Computed values

According to r²SCANh, Ag3PSe4 in Pmn21, no. 31 has a calculated direct gap Eg^dir of 1.54 eV, a calculated band gap in the presence of spin-orbit coupling of 1.45 eV, a ρ_calc of 5.69 g/cc and an energy relative to competing phases of -8 meV/atom.
At the r²SCAN+rVV10 level, Pm4HgSe3 in I4/mmm, no. 139 shows a ρ_calc of 7.91 g/cc, an energy relative to competing phases of 0 meV/atom and a density of states at the Fermi level of 0.33 per eV per atom.
At the r2SCAN level, CaAlSiH in P3m1, no. 156 shows a G of 43 GPa and a Young's modulus of elasticity of 103 GPa.
According to HSE06, RhNbO4 in I41md, no. 109 has a calculated energy gap of 2.5 eV.
At the r²SCAN+U level, Ti6Nb17WO36 in P1, no. 1 shows an E_form of -2.8 eV/atom.
At the HSE06 level, RuAsTe in P21/c shows a calculated direct gap Eg^dir of 1.85 eV.
According to r2SCAN, Zr4MoZn3 in Cmmm, no. 65 has a bulk modulus B0 of 119 GPa.
According to r²SCAN+rVV10, Sr3Sb2Te2S4 in R-3m, no. 166 has a ρ_calc of 4.69 g/cc, an energy relative to competing phases of 35 meV/atom and an atomization energy per atom of 4.03 eV/atom.